DFT results

## Zr8Zn4InGa3 in Immm, -3% biaxial strain in the (010) plane
r²SCAN results
longest Zr–neighbour distance in the first coordination sphere: 3.066 Å
strain perpendicular to the (010) plane: 3.837 %